formula	symmetry	case	method	result
Zr2As	No. 139	16 GPa	r2SCAN	DOS within ~0.2 eV of EF 0.500 states/eV per atom
Cs4Na4PoTe3	No. 107	-	r2SCAN	heat of formation -1.2 eV per atom
CsKSb2STe2Se	No. 1	-	TPSSh	calculated band gap 1.9 eV
Ge6SiC	No. 160	-1% uniaxial deformation along [0001]	GFN1-xTB (tight binding)	DOS within ~0.2 eV of EF 0.132 states/eV per atom; E(ε) − E(0) 0.867 meV atom⁻¹; applied uniaxial stress (σ > 0 for tension) -1.256 GPa